When an O vacancy (charge +1; the missing O was bonded to 2 In and 1 Zn; nearest metals In at 2.1 Å, Zn at 2.5 Å, In at 2.5 Å, Ga at 3.1 Å and Ga at 3.6 Å) in low-density amorphous structure of InGaZnO$_{4}$ at 4.75 grams per cubic centimetre is calculated with LAK on r2SCAN geometries (remark: not checked against measurements; a learned potential made the glass; this form is never the stable one in HSE06), the rms width of the whole ESR spectrum from In, Ga and H hyperfine coupling is 522.5 mT, the standard deviation of the full EPR spectrum due to In, Ga and H hyperfine splittings excluding the largest-contributing nucleus is 23.6 mT and the spin participation ratio (as a fraction of a cell of about 170 atoms) is 0.027.
When the reaction C (second layer) + Si (top layer) → C (top layer) + Si (second layer) (direct exchange between the top two layers; the two bonded atoms swap places directly, with no adatom or vacancy to help) on biaxially strained Cl-covered Si(001)-(2×1), ε = +1.5% (2.44 nm² cell) is calculated with r2SCAN+rVV10 (remark: not checked against measurements), the reaction energy is 1.26 eV.
We ran optB88-vdW//rev-vdW-DF2 on the reaction cyclo[C(CH2CH3)(O)CHCHCHCHCH]* → PhEt* + O* on Ru(0001) (PhEt: ethylbenzene) (remark: the same calculation in rev-vdW-DF2 missed its lab check) and found that its activation energy from the adsorbed reactant is 0.34 eV.
We ran HSE06 on r2SCAN geometries on an O atom (bonded to 4 In; 2.70 Å from the defect) at an O vacancy holding one H (charge -1; as H on metal; the missing O was bonded to 3 In; nearest metals In at 1.9 Å, In at 2.0 Å, In at 2.4 Å, In at 2.7 Å and Zn at 4.0 Å) in amorphous indium zinc oxide with an atomic In:Zn ratio of 5:1 (remark: such values missed their lab check; a learned potential made the glass; the structure isn't a minimum in HSE06; it may ionize in a larger cell; metals trap two of the electrons, and in HSE06 such forms are almost never as stable as charge +1) and found that its ¹⁷O C_Q is -2.76 MHz.
When the vapor-phase oxidative addition (OA) step Pt(CH$_{3}$)$_{2}$(CO) + Si$_{2}$H$_{6}$ → Pt(SiH$_{3}$)$_{2}$(CH$_{3}$)$_{2}$(CO) is calculated with transition-state theory with Eckart tunneling on CCSD(T)//ωB97X-D3(BJ) (remark: the same calculation in ωB97M-V missed its lab check on rates; overstated, as the saddle lies below the reactants; may be far slower at low pressure; its basis overbinds saddles with such heavy atoms, so the barrier is probably too low), the decadic logarithm of the reaction rate constant in cm³ per molecule per second at 100 °C in the high-pressure limit is -9.6, the decadic logarithm of the reaction rate constant in cm³ per molecule per second at 200 °C in the high-pressure limit is -10.1, the decadic logarithm of the reaction rate constant in cm³ per molecule per second at 300 °C in the high-pressure limit is -10.9 and the decadic logarithm of the reaction rate constant in cm³ per molecule per second at 400 °C in the high-pressure limit is -11.4.
We ran r²SCAN on sodium replacing hafnium (NaHf) in m-hafnium(IV) oxide (charge -3) and found that its interatomic separation r(Na-O) for the 2 O atoms closest to Na is 2.19 angstrom, its stretching force constant between sodium and each of its 2 nearest oxygen atoms is 2.9 eV/Å², its interatomic distance r(Na–O) to the 3rd closest O atom is 2.26 angstrom, its Na–O stretching force constant for the 3rd nearest O atom is 1.8 eV/Å², its distance from Na to each of its 4th through 5th closest O neighbors is 2.33 angstrom and its radial spring constant between sodium and the 4th to 5th closest oxygen atoms is 0.8 eV/Å².
When the arsenic-hydrogen pair ($\mathrm{As_{Si}}$–$\mathrm{H_{i}}$) in α-quartz silicon(IV) oxide (P3$_{2}$21) (charge +1, spin 1/2, about C1 symmetry, nucleus: As with 4 O at 1.71 to 2.20 Å, part of the defect and with the most spin) is calculated with PBEsol on HSE06 geometries (remark: this charge is never the stable one; the isotropic part lacks core polarization; in a test radical the isotropic part was over 25% off the all-electron value), the isotropic hyperfine coupling to arsenic-75 is 3823 MHz and the axial component T of the As-75 hyperfine tensor (A∥ = a$_{iso}$ + 2T) is 88.7 MHz.
When the gas-phase dissociative ionization e⁻ + AlCl3(py) → AlCl2(py) + Cl⁺ + 2 e⁻ (py: pyridine) is calculated with PBE0-D3(BJ)//ωB97X-D3(BJ) (remark: not checked against measurements), the E$_{th}$ (thermochemical, 0 K) is 18.18 eV.
We ran CCSD(T)//ωB97X-D3(BJ) on the gas-phase dissociation SiEt2Cl → SiEt2 + Cl (remark: not checked against measurements) and found that its D_0 is 3.74 eV.
When gaseous TiCl2(NH2) (name: amidodichlorotitanium) is calculated with binary-encounter-Bethe (BEB) theory on Hartree-Fock orbitals with an ωB97M-V threshold (remark: not checked against measurements; Hartree-Fock's electronic state may differ from DFT's), the total electron-impact ionization cross section Q$_{ion}$(70 eV) is 11.9 Å², the total electron-impact ionization cross section Q$_{ion}$(100 eV) is 11.6 Å², the total electron-impact ionization cross section Q$_{ion}$(200 eV) is 9.21 Å², the total electron-impact ionization cross section Q$_{ion}$(500 eV) is 5.42 Å² and the total electron-impact ionization cross section Q$_{ion}$(1000 eV) is 3.29 Å².
We ran transition-state theory on r2SCAN+rVV10 on tricarbonyl(trimethylenemethane)ruthenium adsorbed on a full inhibitor layer of acetic acid (bound by AcOH + OH* → C2H3O2* + H2O; 5.4 per nm²), less one molecule per cell, on a-Al$_{2}$O$_{3}$ slab with 7.2 surface OH per nm² (1.11 nm² cell) (remark: not checked against measurements; one patch of a glass that a learned potential made; the reference layer relaxed to a lower form; the slab has a lower form; with estimated vibrations) and found that its decadic logarithm of the molecular desorption rate constant in s⁻¹ at 150 °C is 12.1.
We ran B3LYP-D4/C-PCM on the second transition state in the aqueous cleavage of the As-O bond of As(OH)2-OAs(OH)2 (a cluster model of the native oxide of a III-V compound of As) by acid hydrolysis with H3O⁺ (3 further explicit waters, etchant at 1 mol/L, associative path; at this point: As-O breaks and H transfer) and found that its distance between the central As and the leaving O is 2.702 angstrom and its imag. freq. (abs. value) is 628 1/cm.
We ran RPBE//rev-vdW-DF2 on the transfer of one N(CH$_{3}$)$_{2}$ ligand from adsorbed Ti(N(CH$_{3}$)$_{2}$)(NH$_{2}$) onto the N/Ti-terminated TiN(100) surface to leave adsorbed Ti(NH$_{2}$) and found that its activation energy from the adsorbed reactant is 1.98 eV.
When [Hg(OH)$_{3}$]⁻ dissolved in water (T-shaped, singlet) is calculated with B3LYP-D4/C-PCM with no outer waters, the r(O–H) for the most positive H is 0.970 angstrom, the zero-point vibrational energy is 93.1 kJ/mol and the coordination number of Hg is 3.
When the reaction N-AlCl2* + N2H4 → N-AlCl(NHNH2)* + HCl (co-reactant's ligand exchange; following N-H* + AlCl3 → N-AlCl2* + HCl; the grafted Al is bonded to one N and two NH2 of the surface) on AlN(10$\bar{1}$0) surface terminated by one NH$_{2}$ per top-layer Al and one H per top-layer N (0.93 nm² cell) is calculated with transition-state theory on rev-vdW-DF2//r2SCAN+rVV10 (remark: r2SCAN+rVV10 missed its lab check on barriers; a higher saddle may lie on the way; the products lie above the transition state), the log10 of the rate in s⁻¹ per unoccupied site for gas-phase reactant at 1 Torr crossing the barrier at 100 °C is -3.6, the log10 of the rate in s⁻¹ per unoccupied site for gas-phase reactant at 1 Torr crossing the barrier at 200 °C is -2.7, the log10 of the rate in s⁻¹ per unoccupied site for gas-phase reactant at 1 Torr crossing the barrier at 300 °C is -2.1, the log10 of the rate in s⁻¹ per unoccupied site for gas-phase reactant at 1 Torr crossing the barrier at 400 °C is -1.7, the base-10 logarithm of the rate constant (s⁻¹) at 100 °C, with the adsorbed state as the initial state is 0.1 and the base-10 logarithm of the rate constant (s⁻¹) at 200 °C, with the adsorbed state as the initial state is 2.5.
We ran PBEsol on AlN, layered hexagonal, buckling suppressed by constraint, B dopant on 8.33% of cation sites (clamped to the wurtzite phase's (0001) plane at +2% biaxial strain, one quasi-random Al44B4N48 cell) (remark: not checked against measurements) and found that its a is 3.131 angstrom and its c-axis lattice constant is 4.432 angstrom.
We ran transition-state theory on HSE06-D3(BJ)//r2SCAN+rVV10 on the reaction Si-H* + PH3 → Si-PH2* + H2 on Si(110) surface with each topmost Si atom capped by one hydrogen atom (1.25 nm² cell, gas at 10 Pa) (remark: r2SCAN+rVV10 missed its lab check on sticking probabilities; with estimated vibrations) and found that its activation energy for reaction out of the adsorbed state from the Arrhenius equation at 250 °C is 2.05 eV, its log10 of the forward rate constant from the adsorbed state (s⁻¹) at 250 °C is -8.8, its log10(k$_{rev}$/s⁻¹) at 250 °C is -7.4 and its lg of the reactive collision probability at the surface at 250 °C is -21.3.
We ran harmonic transition-state theory on RPBE//rev-vdW-DF2 on the reaction AlH(CH$_{3}$)$_{2}$* + NiCl$_{2}$* → AlH(CH$_{3}$)$_{2}$Cl* + NiCl* on the Al/Ni-terminated NiAl(110) surface (remark: only an estimate, as no saddle converged; further bonds break past the saddle) and found that its log10 of the forward reaction rate per site in s⁻¹ at unit coverages and 200 °C is -0.8, its log10 of the forward reaction rate per site in s⁻¹ at unit coverages and 300 °C is 1.3, its log10 of the forward reaction rate per site in s⁻¹ at unit coverages and 400 °C is 2.9 and its log10 k$_{b}$ (s⁻¹ per site, unit coverages) at 300 °C is 4.9.
We ran B3LYP-D4/C-PCM on the transition state in the aqueous oxidation of the Ge-H bond of Ge(GeH3)2(SiH3)-H (a cluster model of SiGe) by H2O2 (3 further explicit waters, etchant at 1 mol/L, one-step oxidation; at this point: Ge-O forms, H-O forms, Ge-H breaks, O-O breaks and 4 H transfers) and found that its distance between the central Ge and the leaving H is 1.668 angstrom, its imag. freq. (abs. value) is 851 1/cm, its forming Ge–O bond distance is 2.959 angstrom and its bond angle between the attacking and departing groups is 9 deg.
When a surface Mo atom (bonded to 2 O and 10 Mo, and to O of the adsorbate; 1.1 Å below the adsorbate-free surface's top heavy atom) beside reacted SiMe3(OMe) (split into C3H9Si (on O) and CH3O (on Mo)) on O(2×1)/Mo(110) with threefold-hollow adsorption at θ_O = 0.5 (coverage 0.89 per nm²) is calculated with r2SCAN ΔSCF on r2SCAN+rVV10 geometries (remark: its lab check passed, but had no case like this; other products may be lower), the BE(Mo 3d5/2) relative to the Fermi edge with single-line experimental calibration is 228.35 eV, the Mo 3d5/2 relative binding energy (substrate line set to zero) is 0.46 eV, the initial-state contribution to the Mo 3d5/2 core-level shift relative to the substrate peak is 0.61 eV and the final-state contribution to the Mo 3d5/2 core-level shift relative to the substrate peak is -0.15 eV.
When P on O's site in β-Ga2O3 (C2/m) (charge 0, spin 1/2, on the O site with 3 Ga at a mean 1.91 Å, about Cs symmetry, nucleus: O with 3 Ga at 1.84 to 1.96 Å, 3.16 Å from the atom with the most spin, mean of 2 alike) is calculated with HSE06 (remark: this charge is never the stable one), the local p-channel spin population (PAW-sphere projection) is 0.018 electrons.
We ran PBE0-D3(BJ) on r2SCAN+rVV10 geometries on the reaction Si-O + HCl → Si-Cl + H-O of one molecule with one Si-O bond in amorphous Si$_{36}$O$_{75}$H$_{6}$ cell representing SiO$_{2}$ with one OH per six silicon atoms (at one 1.64 Å bond picked for a low transition state, with the attacked Si bonded to 4 O, and the leaving O to 2 Si at an angle of 125° to the bond) (remark: the glass is a bond-switching model; the highest of 2 saddles; a higher saddle may lie on the way) and found that its computed supercell bandgap at the Γ point in the transition state is 7.02 eV.
When an interstitial Al in fluorinated silica glass (SiOF) containing 7% F (charge 0, mean over cells) is calculated with HSE06 on r2SCAN geometries (remark: not checked against measurements; the glass is a bond-switching model; charge or spin leaves the guest in some cells), the barrier for 10 Å migration out of its deepest site is 2.63 eV.
We ran transition-state theory on optB88-vdW//r2SCAN+rVV10 on (1-ethyl-1,4-cyclohexadiene)(ethylbenzene)ruthenium adsorbed on a full inhibitor layer of acetylacetone (enol) (bound by Hacac + NH2* → C5H7O2* + NH3; 3.4 per nm²), less one molecule per cell, on a-Si$_{3}$N$_{4}$ with 4.3 NH$_{2}$/nm² and 4.3 NH/nm² (1.16 nm² cell, gas at 10 Pa) (remark: not checked against measurements; one patch of a glass that a learned potential made; the slab has a lower form; with estimated vibrations) and found that its lg θ$_{eq}$ for molecular adsorption at 250 °C, with no reactions considered is -5.2.